Computed values

r2SCAN gives an O atom (bonded to 3 In and 1 Zn; to 3 In and 2 Zn without the defect; 3.79 Å from the defect) at interstitial H (charge +1; as a hydroxyl; nearest metals In at 2.5 Å, In at 2.6 Å, Zn at 2.7 Å, In at 2.8 Å and Zn at 2.9 Å) in In-Zn-O in the amorphous phase (In:Zn at. ratio 2:1) (remark: such values missed their lab check; a learned potential made the glass) a ¹⁷O quadrupole coupling C_Q (eQV_zz/h) of 1.83 MHz and a quadrupolar asymmetry of 0.58.

HSE06 on r2SCAN geometries gives an O atom (bonded to 1 Ga and 3 Zn; 2.68 Å from the defect) at interstitial H (charge -1; as H on metal; nearest metals Zn at 1.6 Å, Zn at 1.7 Å, Ga at 2.8 Å, Ga at 3.3 Å and Zn at 3.4 Å) in Ga-Zn-O in the amorphous phase (Ga:Zn at. ratio 1:1) (remark: such values missed their lab check; a learned potential made the glass; usually not the lowest form at this charge; includes a lasting rearrangement of the glass) a ¹⁷O quadrupole coupling C_Q (eQV_zz/h) of -2.66 MHz.

r2SCAN gives an O atom (bonded to 3 Ga; 2.70 Å from the defect) at an O vacancy holding one H (charge -1; as H on metal; the missing O was bonded to 3 Ga; nearest metals Ga at 1.9 Å, Ga at 2.1 Å, Ga at 2.2 Å, Ga at 3.2 Å and Ga at 3.3 Å) in In-Ga-O in the amorphous phase (In:Ga at. ratio 1:5) (remark: such values missed their lab check; a learned potential made the glass; metals trap two of the electrons, and in HSE06 such forms are almost never as stable as charge +1) a ¹⁷O quadrupole coupling C_Q (eQV_zz/h) of 5.18 MHz and a quadrupolar asymmetry of 0.42.

LAK on r2SCAN geometries predicts that an O atom (bonded to 2 In and 2 Zn; 3.56 Å from the defect) at an O vacancy holding two H (charge 0; as two H on metals; the missing O was bonded to 3 In and 1 Zn; nearest metals Zn at 1.9 Å, In at 2.1 Å, In at 2.2 Å, In at 2.8 Å and In at 3.0 Å) in In-Zn-O in the amorphous phase (In:Zn at. ratio 1:1) (remark: such values missed their lab check; a learned potential made the glass) has a ¹⁷O quadrupole coupling C_Q (eQV_zz/h) of 1.98 MHz.